First-principles data

- SiSeS (P2<sub>1</sub>/c, monoclinic): HSE06 hybrid DFT theoretical smallest direct gap 3.72 eV
- CrB-type vanadium monoboride(131) slab: r2SCAN meta-GGA electron work function 3.8 eV